First-principles data

Zn solute occupying a host-atom site in the Σ5 (210)/[001] symmetric tilt GB of fcc Cu, 1 Zn/(0.14 nm² GB), tension ⊥ GB, T = 0 K, fixed lateral cell, 30-site bicrystal, min. width 3.6 Å, GB–GB distance 12 Å, ε vs. clean bicrystal length, tension > 0 / RPBE / normal stress at 18% strain 13.4 GPa / normal stress at 18.75% strain 13.5 GPa
perfect crystal of fluorite NiSi2, (113) planes pulled apart along their normal at 0 K, in-plane lattice constrained, no shear, smallest repeat cell with slip ruled out, positive for tension / r²SCAN / normal stress at 0% strain 0.0 GPa / normal stress at 3% strain 6.4 GPa / normal stress at 6% strain 11.7 GPa / normal stress at 9% strain 16.0 GPa / normal stress at 12% strain 19.3 GPa / normal stress at 15% strain 22.0 GPa
perfect crystal of L12 Al3Sc, (111) planes pulled apart along their normal at 0 K, in-plane lattice constrained, no shear, smallest repeat cell with slip ruled out, positive for tension / r²SCAN / normal stress at 30% strain 15.0 GPa
bulk RhAl in the CsCl structure, free of defects, (111) planes pulled apart along their normal at 0 K, in-plane lattice constrained, no shear, smallest repeat cell with slip ruled out, positive for tension / RPBE / normal stress at 0% strain 0.0 GPa / normal stress at 3% strain 8.4 GPa / normal stress at 6% strain 14.4 GPa / normal stress at 9% strain 18.5 GPa / normal stress at 12% strain 21.4 GPa / normal stress at 15% strain 23.1 GPa
bulk TaN in the WC structure, free of defects, (0001) planes pulled apart along their normal at 0 K, in-plane lattice constrained, no shear, smallest repeat cell with slip ruled out, positive for tension / RPBE / normal stress at 18% strain 83.7 GPa / normal stress at 21% strain 90.1 GPa / normal stress at 24% strain 95.0 GPa / normal stress at 27% strain 98.5 GPa / normal stress at 30% strain 100.6 GPa / normal stress at 33% strain 100.7 GPa